compound & space group & method & result \\
\hline
Sr2Ni3PtSb4 & P-4m2 & r2SCAN & (ρλ)_max (worst transport axis) 27.5 ×10⁻¹⁶ Ω m² \\
Rh2GeAs & Pmc21, orthorhombic & r2SCAN & (ρλ)_max (worst transport axis) 49.4 ×10⁻¹⁶ Ω m² \\
Ga9Co3Sm2 & Cmcm, orthorhombic & r2SCAN & (ρλ)_max (worst transport axis) 40.7 ×10⁻¹⁶ Ω m² \\
Y3PdAl3 & C2/m & r2SCAN & (ρλ)_max (worst transport axis) 56.8 ×10⁻¹⁶ Ω m²; transport spin polarisation 17 % \\
Sn3CuRh4La2 & P-4m2, tetragonal & r2SCAN & (ρλ)_max (worst transport axis) 37.0 ×10⁻¹⁶ Ω m² \\
MnHf6Te2 & P-62m, hexagonal & r2SCAN & (ρλ)_max (worst transport axis) 83.1 ×10⁻¹⁶ Ω m²; transport spin polarisation 34 % \\
WNbTa3 & C2/m, monoclinic & r2SCAN & (ρλ)_max (worst transport axis) 6.84 ×10⁻¹⁶ Ω m² \\
In8Ca3 & C2/m, monoclinic & r2SCAN & (ρλ)_max (worst transport axis) 25.7 ×10⁻¹⁶ Ω m² \\
Cr4Mo & I4/m, tetragonal & r2SCAN & (ρλ)_max (worst transport axis) 25.3 ×10⁻¹⁶ Ω m² \\
Al6CuRu5 & Immm, orthorhombic & r2SCAN & (ρλ)_max (worst transport axis) 24.4 ×10⁻¹⁶ Ω m² \\
SnAu3Mg2Sr3 & Amm2, orthorhombic & r2SCAN & (ρλ)_max (worst transport axis) 48.5 ×10⁻¹⁶ Ω m² \\
Sn6InBa & Amm2, orthorhombic & r2SCAN & (ρλ)_max (worst transport axis) 26.9 ×10⁻¹⁶ Ω m² \\
Sc8Ni2Pt & C2/m & r2SCAN & (ρλ)_max (worst transport axis) 61.7 ×10⁻¹⁶ Ω m²; transport spin polarisation 23 % \\
Cu2BaSi3 & Cmcm, orthorhombic & r2SCAN & (ρλ)_max (worst transport axis) 28.0 ×10⁻¹⁶ Ω m² \\
Sn4In4Ag & I-42m, tetragonal & r2SCAN & (ρλ)_max (worst transport axis) 12.8 ×10⁻¹⁶ Ω m² \\
Cr8Mn3AgS16 & R3m, rhombohedral & r2SCAN & (ρλ)_max (worst transport axis) 151 ×10⁻¹⁶ Ω m²; transport spin polarisation 100 % \\